DFT (r2SCAN) predicts that ScHf5Zr2 (space group Fmm2) has an orbital-resolved DOS at EF for Sc 3d (eV⁻¹ per Sc atom) of 0.47, an orbital-resolved DOS at EF for Hf 5d (eV⁻¹ per Hf atom) of 0.54 and an orbital-resolved DOS at EF for Zr 4d (eV⁻¹ per Zr atom) of 0.60.

DFT (r2SCAN) predicts that Sn₄Sc₃La₂ (space group P2₁/c, monoclinic) has an orbital-resolved DOS at EF for La 5d (eV⁻¹ per La atom) of 0.65, an orbital-resolved DOS at EF for La 4f (eV⁻¹ per La atom) of 0.077, an orbital-resolved DOS at EF for Sc 3d (eV⁻¹ per Sc atom) of 0.83, an orbital-resolved DOS at EF for Sn 5s (eV⁻¹ per Sn atom) of 0.015 and an orbital-resolved DOS at EF for Sn 5p (eV⁻¹ per Sn atom) of 0.27.

r2SCAN+rVV10 predicts that Cs₅Sb₂Br₁₂ (space group C2/m, monoclinic) has an orbital-resolved DOS at EF for Sb 5s (eV⁻¹ per Sb atom) of 0.70, an orbital-resolved DOS at EF for Sb 5p (eV⁻¹ per Sb atom) of 0.012 and an orbital-resolved DOS at EF for Br 4p (eV⁻¹ per Br atom) of 0.41.

DFT (r2SCAN) gives Cu₅RhNi₂ (space group C2/m, monoclinic) an orbital-resolved DOS at EF for Ni 3d (eV⁻¹ per Ni atom) of 1.59, an orbital-resolved DOS at EF for Rh 4d (eV⁻¹ per Rh atom) of 1.96 and an orbital-resolved DOS at EF for Cu 3d (eV⁻¹ per Cu atom) of 0.27.

DFT (r2SCAN) gives PuNi5 (space group P6/mmm) an orbital-resolved DOS at EF for Pu 6d (eV⁻¹ per Pu atom) of 0.32, an orbital-resolved DOS at EF for Pu 5f (eV⁻¹ per Pu atom) of 1.63 and an orbital-resolved DOS at EF for Ni 3d (eV⁻¹ per Ni atom) of 0.59.

DFT (r2SCAN) predicts that TlAgPd₂ (space group P4/mmm, tetragonal) has an orbital-resolved DOS at EF for Pd 4d (eV⁻¹ per Pd atom) of 0.095, an orbital-resolved DOS at EF for Ag 4d (eV⁻¹ per Ag atom) of 0.023, an orbital-resolved DOS at EF for Tl 6s (eV⁻¹ per Tl atom) of 0.091 and an orbital-resolved DOS at EF for Tl 6p (eV⁻¹ per Tl atom) of 0.21.

DFT (r2SCAN) predicts that Au₂Cu₃ (space group C2/m, monoclinic) has an orbital-resolved DOS at EF for Cu 3d (eV⁻¹ per Cu atom) of 0.10 and an orbital-resolved DOS at EF for Au 5d (eV⁻¹ per Au atom) of 0.077.

DFT (r2SCAN) gives Ba2Pt4In3Bi (space group P-4m2) an orbital-resolved DOS at EF for Ba 5d (eV⁻¹ per Ba atom) of 0.31, an orbital-resolved DOS at EF for Pt 5d (eV⁻¹ per Pt atom) of 0.20, an orbital-resolved DOS at EF for In 5s (eV⁻¹ per In atom) of 0.084, an orbital-resolved DOS at EF for In 5p (eV⁻¹ per In atom) of 0.40, an orbital-resolved DOS at EF for Bi 6s (eV⁻¹ per Bi atom) of 0.034 and an orbital-resolved DOS at EF for Bi 6p (eV⁻¹ per Bi atom) of 0.33.

DFT (r2SCAN) predicts that Pt₂PdCoLa₈ (space group P2/m, monoclinic) has an orbital-resolved DOS at EF for La 5d (eV⁻¹ per La atom) of 0.77, an orbital-resolved DOS at EF for La 4f (eV⁻¹ per La atom) of 0.081, an orbital-resolved DOS at EF for Co 3d (eV⁻¹ per Co atom) of 0.28, an orbital-resolved DOS at EF for Pd 4d (eV⁻¹ per Pd atom) of 0.10 and an orbital-resolved DOS at EF for Pt 5d (eV⁻¹ per Pt atom) of 0.089.

DFT (r2SCAN) predicts that La2MgPt3Si4 (space group P-4m2) has an orbital-resolved DOS at EF for La 5d (eV⁻¹ per La atom) of 0.44, an orbital-resolved DOS at EF for La 4f (eV⁻¹ per La atom) of 0.085, an orbital-resolved DOS at EF for Pt 5d (eV⁻¹ per Pt atom) of 0.19 and an orbital-resolved DOS at EF for Si 3p (eV⁻¹ per Si atom) of 0.30.

r2SCAN+rVV10 predicts that WTe₃ (space group P2₁/c, monoclinic) has an orbital-resolved DOS at EF for W 5d (eV⁻¹ per W atom) of 0.50, an orbital-resolved DOS at EF for Te 5s (eV⁻¹ per Te atom) of 0.008 and an orbital-resolved DOS at EF for Te 5p (eV⁻¹ per Te atom) of 0.17.

DFT (r2SCAN) gives ordered Hf₀.₅Ti₀.₅Pd₃ (space group P4/mmm, tetragonal) an orbital-resolved DOS at EF for Hf 5d (eV⁻¹ per Hf atom) of 0.066, an orbital-resolved DOS at EF for Ti 3d (eV⁻¹ per Ti atom) of 0.95 and an orbital-resolved DOS at EF for Pd 4d (eV⁻¹ per Pd atom) of 0.040.

DFT (r2SCAN) gives Zr4GaC2S (space group P-6m2) an orbital-resolved DOS at EF for Zr 4d (eV⁻¹ per Zr atom) of 0.39, an orbital-resolved DOS at EF for Ga 4s (eV⁻¹ per Ga atom) of 0.021, an orbital-resolved DOS at EF for Ga 4p (eV⁻¹ per Ga atom) of 0.15, an orbital-resolved DOS at EF for C 2p (eV⁻¹ per C atom) of 0.031 and an orbital-resolved DOS at EF for S 3p (eV⁻¹ per S atom) of 0.026.

DFT (r2SCAN) predicts that HfTiPd (space group P4/mmm) has an orbital-resolved DOS at EF for Hf 5d (eV⁻¹ per Hf atom) of 0.58, an orbital-resolved DOS at EF for Ti 3d (eV⁻¹ per Ti atom) of 0.72 and an orbital-resolved DOS at EF for Pd 4d (eV⁻¹ per Pd atom) of 0.26.

DFT (r2SCAN) gives YCuSn (space group Pnma) an orbital-resolved DOS at EF for Y 4d (eV⁻¹ per Y atom) of 0.60, an orbital-resolved DOS at EF for Cu 3d (eV⁻¹ per Cu atom) of 0.067, an orbital-resolved DOS at EF for Sn 5s (eV⁻¹ per Sn atom) of 0.007 and an orbital-resolved DOS at EF for Sn 5p (eV⁻¹ per Sn atom) of 0.14.

DFT (r2SCAN) predicts that W2Mn3Co (space group R-3m) has an orbital-resolved DOS at EF for W 5d (eV⁻¹ per W atom) of 0.78, an orbital-resolved DOS at EF for Mn 3d (eV⁻¹ per Mn atom) of 0.68 and an orbital-resolved DOS at EF for Co 3d (eV⁻¹ per Co atom) of 0.74.